[PBE+D3(BJ)] ordered Hf0.25Zr0.75Se2 (space group P-3m1): atomic volume = 24.3 A^3/atom
[PBE] Ta4WC5 (space group R-3m), O substituting for C (site 2 of 3), 1 in 20: ΔE_sub = -1.91 eV
[AM05] BaPbSr2Ti4O12 (space group P4/mmm) (remark: doubtful): electron effective mass m* = 0.58 m_0
[SCAN] chalcopyrite magnesium silicon arsenide (space group I-42d), neutral Mg on the Si site, 32-atom cell, from the pure elements (remark: doubtful: it includes the strain energy of another functional's geometry): defect formation energy = 1.29 eV
[PBEsol] fluorite-type cobalt disilicide (space group Fm-3m), Ge substituting for Si, 12.5% Ge (remark: doubtful: the k-mesh, or the interpolation on it, may be too coarse): D(E) averaged from about 0.4 eV below to about 0.4 eV above E_F = 0.339 states/eV per atom
[PET-OMat-S (machine-learned potential)] ordered CoGe0.4Si0.6 (space group C2/m): shear modulus (VRH average) = 24.38 GPa, E_Hill = 69.55 GPa
[LDA (VWN)] CsCl-type MgPd(110) surface (space group Pm-3m), 4.5 Å film (remark: doubtful: it includes the strain energy of another functional's geometry): surface energy γ = 1.31 J/m²
[LDA] PtSeTe (space group P3m1), isolated sheet, 1 layer (remark: doubtful: it includes the strain energy of another functional's geometry): formation energy per atom = -0.22 eV/atom
[HSE06@PBE] h-MgO (space group P63/mmc), (11-20) surface, 3.5 Å film: theoretical minimum direct band gap = 4.545 eV [experiment: bulk MgO (Fm-3m): band gap 7.8 eV (direct)]
[r²SCAN] antiperovskite Ti3TlN: theoretical energy separation between the highest filled and lowest empty states = 0.000 eV
[LDA] TiIrSi(010) surface (space group Pnma), 5.8 Å film (remark: doubtful: it includes the strain energy of another functional's geometry): surface energy γ = 3.04 J/m²
[r²SCAN] WMoGeSi3 (space group Amm2), (010) surface, 9.1 Å film: theoretical band-gap energy = 0.00 eV
[r²SCAN] C40 NbSi2 (space group P6422), (0001) surface, 11.0 Å film: average distance from each atom to its closest neighbor = 2.577 Å, slab thickness d between the centres of the outermost atoms = 8.838 Å, shortest interatomic distance = 2.551 Å
[Stillinger-Weber (force field)] ordered Cd0.25Hg0.75Te (space group P-43m): shear modulus (VRH average) = 15.72 GPa, E_Hill = 41.96 GPa, ΔH_mix relative to HgTe (F-43m) and CdTe (F-43m) = 0.013 meV per atom, ν (Hill average) = 0.335, longitudinal sound velocity v_l (polycrystalline) = 2.901 km s⁻¹, transverse acoustic velocity v_T in polycrystalline form = 1.445 km s⁻¹
[optB88-vdW] SnSi4GeC4 (space group Cm): D(E) averaged from about 0.4 eV below to about 0.4 eV above E_F = 0.095 states/eV per atom, ΔH_mix relative to SnSi4Ge5 (Cm) and SnSi4C5 (Cm) = 213.2 meV per atom
[PBEsol] ordered Sn0.25Si0.25Ge0.5 (space group P-4m2): atomic volume = 24.6 A^3/atom